GaF3(01-12) with one added GaF3 unit, added Ga atom (originally bonded to 6 F) carrying 2 Cl (the surface has 2 F fewer), 2.01 nm² cell / r2SCAN+rVV10 / Ga Bader charge 1.94 e / total ligand charge from Bader analysis -1.04 e / outward shift of the Ga atom 0.21 Å / shortest surface bond of the Ga atom 1.90 Å / remaining surface coordination of the Ga atom, ligands excluded 3
glassy InGaZnO4, Zn atom (bonded to 5 O; 3.40 Å from the defect) at interstitial H (charge -1; as H on metal; nearest metals Ga at 1.6 Å, Zn at 1.8 Å, Ga at 2.9 Å, In at 3.0 Å and Ga at 3.2 Å) / DFT (r2SCAN) (remark: not checked against measurements; a learned potential made the glass; usually not the lowest form at this charge; without the cell's charged background, about 0.2 eV higher per unit of positive charge; with the core hole its sign may differ) / initial-state Zn 1s binding energy relative to the average for zinc in the defect-free film -0.04 eV / change in the atom's initial-state Zn 1s binding energy on introducing the defect -0.08 eV
hydroxylated monoclinic HfO2(-111), with 2.3 terminal OH and 2.3 bridging OH per nm², O atom (bonded to H and C; donating an H bond to O) of intact adsorbed EtCOOH, coverage 0.76 per nm² / r2SCAN ΔSCF on r2SCAN+rVV10 geometries (remark: not checked against measurements; at best metastable, as a reacted form is lower) / core-level O 1s binding-energy shift (relative to O bonded to H and C in gaseous EtCOOH) -1.82 eV / initial-state part of the O 1s shift (relative to O bonded to H and C in gaseous EtCOOH) -0.09 eV / final-state (screening) part of the O 1s shift (relative to O bonded to H and C in gaseous EtCOOH) -1.73 eV
the gas-phase reaction MoO2Br2 + Si(OOH)(OSiH3)3 → MoO2(OOSi(OSiH3)3)Br + HBr, second reactant: a molecular model of a hydroperoxide; surface modeled: silica / PW6B95-D3(BJ)//ωB97X-D3(BJ) (remark: not checked against measurements; another of the model's groups binds in the highest saddle, which may lie too low) / enthalpic barrier at 298 K from infinitely separated reactants along the singlet reaction path 28.4 kJ/mol
dried amorphous SiO2, with strained, exposed Si and 1.4 free OH per nm², N atom (in C4H10N; bonded to 2 C, and to Si of the surface) of reacted SiH2(NEt2)2 (split into C4H12NSi (on O) and C4H10N (on Si)), coverage 0.69 per nm² / r2SCAN ΔSCF on r2SCAN+rVV10 geometries (remark: not checked against measurements; one small patch, and a learned potential made the glass; the surface is metastable, as it has a lower form; other products may be lower) / core-level N 1s binding-energy shift (relative to N bonded to 2 C and Si in gaseous SiH2(NEt2)2) 0.36 eV / initial-state part of the N 1s shift (relative to N bonded to 2 C and Si in gaseous SiH2(NEt2)2) 0.92 eV / final-state (screening) part of the N 1s shift (relative to N bonded to 2 C and Si in gaseous SiH2(NEt2)2) -0.56 eV
CN on Pt(111), lateral cell area: 1.29 nm² / rev-vdW-DF2 / work function Φ at 6.2 nm⁻² 7.95 eV / mean Bader partial charge summed over each adsorbate, at 6.2 adsorbates per square nanometer -0.30 e / work function Φ at 7.8 nm⁻² 8.78 eV / mean Bader partial charge summed over each adsorbate, at 7.8 adsorbates per square nanometer -0.26 e / work function Φ at 9.3 nm⁻² 9.21 eV / mean Bader partial charge summed over each adsorbate, at 9.3 adsorbates per square nanometer -0.23 e
H/Si(100)-(2×1) at one H per dimer atom, Si2H6 adsorbed, slab cell with a surface area of 1.18 nm² / optB88-vdW//r2SCAN+rVV10 (remark: not checked against measurements) / E_ads of the molecule (negative = bound) -0.46 eV
magnesium oxide (MgO), Mg vacancy (V_Mg), charge +2, spin 2, about D4h symmetry, nucleus: O with 6 Mg at 2.08 to 2.14 Å, 2.94 Å from the atom with the most spin, mean of 8 alike / DD-PBE0 on HSE06 geometries (remark: HSE06, which gave the structure, may spread the hole too far) / ¹⁷O Fermi contact term -0.62 MHz / ¹⁷O dipolar hyperfine coupling T (A∥ = a_iso + 2T) -1.16 MHz / CQ(¹⁷O) -0.68 MHz / net spin within the atom's Voronoi cell 0.024 electrons
gas-phase oxidative addition Mo(CH2CHCH2)Cp(CO) + CH3OH → MoH(CH2CHCH2)(CH3O)Cp(CO) / PW6B95-D3(BJ)//ωB97X-D3(BJ) (remark: the same calculation in ωB97M-V missed its lab check on transition metals' reaction enthalpies) / reaction enthalpy ΔHr (298 K) -50.7 kJ/mol
Cu at the Σ5 (210)[001] symmetric tilt grain boundary in bcc Mo, one solute atom per 0.89 nm² / DFT-PBEsol (remark: only its sign in r2SCAN was checked against measurements) / Rice-Wang change in work of separation per solute atom, solute at its most stable site on either fracture surface (negative if embrittling) -0.74 eV
gas-phase reaction AlMe2(nBu) → AlHMe2 + C4H8, C4H8: 1-butene / ωB97M-V//PBE0-D3(BJ) (remark: this method missed its lab check) / single-step barrier height in enthalpy at 298 K 120.1 kJ/mol / Gibbs free energy of activation at 298 K and 1 bar (one step) 122 kJ/mol / Gibbs free energy of activation at 500 K and 1 bar (one step) 123 kJ/mol / Gibbs free energy of activation at 700 K and 1 bar (one step) 123 kJ/mol
rutile SnO2 in P42/mnm, Mg on Sn's site / DFT (r2SCAN) (remark: the spin is unsure; this charge state isn't settled) / local magnetic moment on the Mg atom in charge state +1, within its PAW sphere 0.00 μ_B / local magnetic moment on the Mg atom in charge state -1, within its PAW sphere 0.00 μ_B